| compound | case | theory | remark | C_Q(¹¹⁵In) [MHz] | EFG asymmetry parameter η |
|---|---|---|---|---|---|
| amorphous InGaZnO$_{4}$ with a low mass density of 5.24 g cm⁻³ | In atom (with a share of the trapped electrons; neighbours O at 2.08, 2.12 and 2.15 Å; nearest metal In at 2.96 Å; 5.43 Å from the defect) at interstitial H (charge -1; as a hydroxyl; nearest metals Ga at 2.5 Å, In at 2.6 Å, Zn at 2.8 Å, In at 3.0 Å and In at 3.1 Å) | DFT-r2SCAN | such values missed their lab check, which had only other elements; a learned potential made the glass; metals trap two of the electrons, and in HSE06 such forms are almost never as stable as charge +1 | -256 | 0.32 |